Simulation summary

1. tetragonal neodymium europium aluminum oxide NdEuAlO4 in #107: a learned potential, quasi-harmonic to first order, on a structure that the potential relaxed and DFT didn't coefficient of linear thermal expansion parallel to c at 300 K (machine learning force field) 12.4 ×10⁻⁶ K⁻¹
2. hexagonal niobium gallium boride Nb5Ga3B in #193: a learned potential, quasi-harmonic to first order, on a structure that the potential relaxed and DFT didn't coefficient of linear thermal expansion parallel to c at 300 K (machine learning force field) 6.8 ×10⁻⁶ K⁻¹
3. rhombohedral Zr3B4C in #166: a learned potential, quasi-harmonic to first order, on a structure that the potential relaxed and DFT didn't coefficient of linear thermal expansion parallel to c at 300 K (machine learning force field) 5.8 ×10⁻⁶ K⁻¹
4. orthorhombic magnesium manganese boride MgMnB4 in #55: a learned potential, quasi-harmonic to first order, on a structure that the potential relaxed and DFT didn't coefficient of linear thermal expansion parallel to c at 300 K (machine learning force field) 10.6 ×10⁻⁶ K⁻¹
5. orthorhombic LaRh5Pd2In9 intermetallic in #38: a learned potential, quasi-harmonic to first order, on a structure that the potential relaxed and DFT didn't coefficient of linear thermal expansion parallel to c at 300 K (machine learning force field) 11.1 ×10⁻⁶ K⁻¹
6. tetragonal iridium copper zinc boride Ir5CuZn2B2 in #127: a learned potential, quasi-harmonic to first order, on a structure that the potential relaxed and DFT didn't coefficient of linear thermal expansion parallel to c at 300 K (machine learning force field) 5.8 ×10⁻⁶ K⁻¹
7. Zr5CoPb3 in P63/mcm: a learned potential, quasi-harmonic to first order, on a structure that the potential relaxed and DFT didn't coefficient of linear thermal expansion parallel to c at 300 K (machine learning force field) 17.6 ×10⁻⁶ K⁻¹
8. filled skutterudite Ir4BaAs12: a learned potential, quasi-harmonic to first order, on a structure that the potential relaxed and DFT didn't coefficient of linear thermal expansion parallel to c at 300 K (machine learning force field) 6.6 ×10⁻⁶ K⁻¹
9. ScCu4P2 in P42/mnm: a learned potential, quasi-harmonic to first order, on a structure that the potential relaxed and DFT didn't coefficient of linear thermal expansion parallel to c at 300 K (machine learning force field) 15.5 ×10⁻⁶ K⁻¹
10. orthorhombic BeB2C2 in #59: a learned potential, quasi-harmonic to first order, on a structure that the potential relaxed and DFT didn't coefficient of linear thermal expansion parallel to c at 300 K (machine learning force field) 1.2 ×10⁻⁶ K⁻¹
11. hexagonal Nb5Ga4 intermetallic in #193: a learned potential, quasi-harmonic to first order, on a structure that the potential relaxed and DFT didn't coefficient of linear thermal expansion parallel to c at 300 K (machine learning force field) 7.5 ×10⁻⁶ K⁻¹
12. AlB2-type ZrB2 in P6/mmm: a learned potential, quasi-harmonic to first order, on a structure that the potential relaxed and DFT didn't coefficient of linear thermal expansion parallel to c at 300 K (machine learning force field) 5.6 ×10⁻⁶ K⁻¹; vs experiment: linear thermal expansion coefficient = 5.9 10⁻⁶/K (hexagonal, along c, 298 to 1273 K)
13. orthorhombic holmium ytterbium oxide Ho2Yb7O10 in #63: a learned potential, quasi-harmonic to first order, on a structure that the potential relaxed and DFT didn't coefficient of linear thermal expansion parallel to c at 300 K (machine learning force field) 12.9 ×10⁻⁶ K⁻¹
14. cubic Ni2HgIn intermetallic in #225: a learned potential, quasi-harmonic to first order, on a structure that the potential relaxed and DFT didn't coefficient of linear thermal expansion parallel to c at 300 K (machine learning force field) 16.6 ×10⁻⁶ K⁻¹
15. hexagonal zirconium tin boride Zr5Sn3B in #193: a learned potential, quasi-harmonic to first order, on a structure that the potential relaxed and DFT didn't coefficient of linear thermal expansion parallel to c at 300 K (machine learning force field) 10.7 ×10⁻⁶ K⁻¹
16. orthorhombic lanthanum technetium silicide LaTcSi2 in #63: a learned potential, quasi-harmonic to first order, on a structure that the potential relaxed and DFT didn't coefficient of linear thermal expansion parallel to c at 300 K (machine learning force field) 7.0 ×10⁻⁶ K⁻¹